First-principles data

According to r²SCAN, the Ir_{i} defect in monoclinic HfO2 (total spin moment of 1 μB in the +4 charge state and 0 μB in the +3 charge state) (remark: an unsure charge correction) has a generalised configuration coordinate offset ΔQ between the +4 and +3 charge states of 1.78 amu^½ Å and a largest atomic displacement between the +4 and +3 charge states of 0.07 Å.
According to DD-r2SCAN, C on O's site in alpha-quartz SiO2 (space group P3221) (net spin 2 μB at charge 0 and 1 μB at charge -1) has a generalised configuration coordinate offset ΔQ between the 0 and -1 charge states of 2.03 amu^½ Å and a largest atomic displacement between the 0 and -1 charge states of 0.28 Å.